Computed values

Compound, System, Theory, Result
first intermediate in the aqueous oxidation of the Si-Ge bond of SiH2(OH)-Ge(SiH3)3 (a cluster model of SiGe) by H2O2, "3 further explicit waters, etchant at 1 mol/L, multistep oxidation; at this point: adduct", ωB97M-V/SMD//B3LYP-D4, Si-Ge WBO (bond to leaving group) 0.84; IAO-derived charge of the silicon center 0.98 e; IAO charge on the leaving Ge -0.35 e
first transition state in the aqueous oxidation of the Si-Ge bond of Si(OSiH3)3-GeH3 (a cluster model of SiGe under its native oxide) by peracetic acid, "3 further explicit waters, etchant at 1 mol/L, multistep oxidation; at this point: Si-O forms and H transfer", ωB97M-V/SMD//B3LYP-D4, Si-Ge WBO (bond to leaving group) 0.89; IAO-derived charge of the silicon center 1.50 e; IAO charge on the leaving Ge 0.17 e; Wiberg index for the partially formed Si-O bond 0.27
the first transition state in the aqueous cleavage of the Si-Ge bond of Si(OSiH3)3-GeH3 (a cluster model of SiGe under its native oxide) by F⁻, "3 further explicit waters, etchant at 1 mol/L, associative path; at this point: Si-F forms", ωB97M-V/SMD//B3LYP-D4, Si-Ge WBO (bond to leaving group) 0.89; IAO-derived charge of the silicon center 1.54 e; IAO charge on the leaving Ge 0.17 e; Wiberg index for the partially formed Si-F bond 0.17
the second transition state in the aqueous oxidation of the Si-Ge bond of Si(GeH3)(OH)2-GeH3 (a cluster model of SiGe) by H2O2 with NH3, "3 further explicit waters, etchant at 1 mol/L, its parts already together, multistep oxidation; at this point: Ge-O forms, Si-Ge breaks, O-O breaks and H transfer", ωB97M-V/SMD//B3LYP-D4, Si-Ge WBO (bond to leaving group) 0.64; IAO-derived charge of the silicon center 1.28 e; IAO charge on the leaving Ge 0.07 e
TS1 for Si–Ge bond cleavage in SiH(GeH3)F-GeH3 (SiGe cluster model) by aqueous OH⁻, "3 further explicit waters, etchant at 1 mol/L, associative path; at this point: Si-O forms and 2 H transfers", ωB97M-V/SMD//B3LYP-D4, Si-Ge WBO (bond to leaving group) 0.96; IAO-derived charge of the silicon center 0.80 e; IAO charge on the leaving Ge 0.20 e; Wiberg index for the partially formed Si-O bond 0.15
first saddle point along the Si–Ge bond-breaking path for SiH(GeH3)(OH)-GeH3 (SiGe cluster model) + H2O in the aqueous phase, "3 further explicit waters, in pure water, direct path with no adduct; at this point: Si-O forms, Si-Ge breaks and H transfer", ωB97M-V/SMD//B3LYP-D4, Si-Ge WBO (bond to leaving group) 0.29; IAO-derived charge of the silicon center 1.15 e; IAO charge on the leaving Ge -0.31 e; Wiberg index for the partially formed Si-O bond 0.62
first intermediate in the aqueous oxidation of the Si-Ge bond of SiH2(OH)-Ge(GeH3)3 (a cluster model of SiGe) by H2O2, "3 further explicit waters, etchant at 1 mol/L, multistep oxidation; at this point: adduct", ωB97M-V/SMD//B3LYP-D4, Si-Ge WBO (bond to leaving group) 0.83; IAO-derived charge of the silicon center 0.95 e; IAO charge on the leaving Ge -0.20 e
the intermediate in the aqueous oxidation of the Si-Ge bond of Si(GeH3)2F-GeH3 (a cluster model of SiGe) by peracetic acid, "3 further explicit waters, etchant at 1 mol/L, multistep oxidation; at this point: adduct", ωB97M-V/SMD//B3LYP-D4, Si-Ge WBO (bond to leaving group) 0.93; IAO-derived charge of the silicon center 0.69 e; IAO charge on the leaving Ge 0.20 e; Si-O WBO (newly formed bond) 0.33
intermediate in the aqueous oxidation of the Si-Ge bond of Si(OSiH3)(GeH3)2-GeH3 (a cluster model of SiGe under its native oxide) by H2O2, "3 further explicit waters, etchant at 1 mol/L, multistep oxidation; at this point: adduct", ωB97M-V/SMD//B3LYP-D4, Si-Ge WBO (bond to leaving group) 0.92; IAO-derived charge of the silicon center 0.68 e; IAO charge on the leaving Ge 0.19 e
the third transition state in the aqueous oxidation of the Si-Ge bond of SiH2(OH)-GeH3 (a cluster model of SiGe) by peracetic acid, "3 further explicit waters, etchant at 1 mol/L, multistep oxidation; at this point: Si-O forms, Ge-O forms, Si-Ge breaks and O-O breaks", ωB97M-V/SMD//B3LYP-D4, Si-Ge WBO (bond to leaving group) 0.70; IAO-derived charge of the silicon center 0.98 e; IAO charge on the leaving Ge 0.22 e; Wiberg index for the partially formed Si-O bond 0.06
first transition state in the aqueous cleavage of the Si-Ge bond of Si(GeH3)(OH)2-GeH3 (a cluster model of SiGe) by two HF, "3 further explicit waters, etchant at 1 mol/L, its parts already together, associative path; at this point: Si-F forms", ωB97M-V/SMD//B3LYP-D4, Si-Ge WBO (bond to leaving group) 0.92; IAO-derived charge of the silicon center 1.14 e; IAO charge on the leaving Ge 0.19 e; Wiberg index for the partially formed Si-F bond 0.17